Computed values

Compound	Symmetry	Method	Result
Hf3GeN	Cmcm	PBEsol	ρ 13.06 g cm⁻³; DOS at the Fermi level 0.40 per eV per atom
BaNi2Si2	Cmcm	PBE	heat of formation -0.57 eV/atom